{"compound": "baddeleyite-type HfO2", "system": "N atom occupying an O lattice site adjacent to a Ta atom occupying a Hf lattice site (N_O–Ta_Hf), on the O site with 3 Hf neighbours at a mean 2.08 Å, net spin 1 μB at charge +3 and 0 μB at charge +2, in a metastable form at charge +2", "method": "r²SCAN + one-dimensional multiphonon theory with HSE06 coupling", "remark": "one charge is never the lowest (negative U); the pair isn't bound at some charges; the host also self-traps holes; the repulsion is overstated; such values missed their lab check badly, and real capture can be far faster", "direct non-radiative multiphonon capture cross-section for holes at room temperature, defect initially in charge state +2 [cm²]": 6.9e-20}
{"compound": "α-cristobalite SiO2(101) with 4.9 × 10¹⁴ NH2 cm⁻²", "system": "etch step (*O)3Si(NH2) + H2O(g) → (*O)3Si(OH) + NH3(g) (H2O replacing NH2), 1.63 nm² cell", "method": "HSE06-D3(BJ)//r²SCAN+rVV10", "remark": "the surface is metastable, as it has a lower form", "theoretical HOMO–LUMO gap of the thin slab before the step, including surface states [eV]": 6.05, "highest occupied orbital energy of the initial slab on the absolute vacuum scale [eV]": -6.70, "slab LUMO energy vs. vacuum before the reaction step [eV]": -0.64, "theoretical thin-slab band gap including surface states after the reaction step and removal of any gaseous product [eV]": 5.76, "E_HOMO of the reacted slab (E_vac = 0, any gas product removed) [eV]": -6.52, "bottom of the slab's unoccupied states relative to vacuum at the end of the step, with any evolved gas removed [eV]": -0.76}
{"compound": "H interstitial near the Si(001) interface with HfSiO4", "system": "7.6 Å into the amorphous HfSiO4 from interface 2, the lower (001) face of Si against HfSiO4, bonded to 1 O at charge +1, bonded to 1 Si at charge -1", "method": "HISS", "remark": "one site in one model; the same calculation in HSE06 missed its lab check", "ε(+1/-1) − E_VBM, Si [eV]": 0.62}
{"compound": "surface-hydroxylated (0001) α-Al2O3 (areal density of bridging OH = 15.3 nm⁻²)", "system": "C atom (in C2H6AlO; bonded to 3 H and O) of the adsorbed product of the step O-AlMe2* + H2O2 → O-AlMe(OMe)* + H2O (earlier: AlMe3 monomer binds at O-H and loses Me as CH4), coverage 0.73 per nm²", "method": "r²SCAN on r²SCAN+rVV10 geometries", "remark": "the product may have lower forms", "ground-state QTAIM charge of C [e]": 0.59, "Bader atomic charge q(C) in the core-hole final state, hole charge counted [e]": -0.54, "gain in QTAIM electron population of the adsorbate due to the core hole (exaggerates the charge transfer)": 0.09}
{"compound": "dissociation of adsorbed N2O into adsorbed N2 and O on Rh(111) at an EtCp precoverage of 1.9 nm⁻²", "system": "1.57 nm² cell", "method": "harmonic transition-state theory on RPBE//rev-vdW-DF2", "remark": "no saddle was found on the path", "lg(k_rev/s⁻¹) at 300 °C, site-normalised, unit coverages": -9.7, "common logarithm of the reaction probability per surface collision from the gas phase at 300 °C, layer blocking not included": -5.5}
{"compound": "4H-CSi", "system": "Cl atom occupying a C lattice site adjacent to a vanadium atom occupying a Si lattice site, 4H polytype, charge 0, spin 1, on the quasi-cubic site of C and the quasi-cubic site of Si, about Cs symmetry, nucleus: Si with 4 C at 1.84 to 1.90 Å, 3.16 Å from the atom with the most spin, mean of 4 alike", "method": "r²SCAN on HSE06 geometries", "remark": "the isotropic part lacks core polarization", "isotropic hyperfine constant a(²⁹Si) [MHz]": -7.11, "A_dip(²⁹Si) (A∥ = A_iso + 2A_dip) [MHz]": -0.56}
{"compound": "surface reaction Si3H8_ad → SiH3SiH2SiH2_ad + H_ad on Si-terminated MoSi2(112) (tetragonal phase) in the presence of 8.1 coadsorbed Cl per nm²", "system": "1.24 nm² cell", "method": "rev-vdW-DF2", "remark": "this method missed its lab check on clean surfaces' barriers; the layer has a lower arrangement that the search missed; the surface itself rearranges; the layer rearranges into a higher form than its reference, and a lower one may exist; may include a further rebuilding of the surface", "E_TS − E(gas-phase reactant) [eV]": 1.11}
{"compound": "bare (-111) surface of monoclinic ZrO2", "system": "Si atom (bonded to H and 3 Cl, and to O of the surface) of intact adsorbed SiHCl3, coverage 0.75 per nm²", "method": "PBEsol ΔSCF on r²SCAN+rVV10 geometries", "remark": "not checked against measurements; at best metastable, as a reacted form is lower", "shift in silicon 2p3/2 binding energy from that of silicon bonded to H and 3 Cl in SiHCl3 vapour [eV]": -1.57}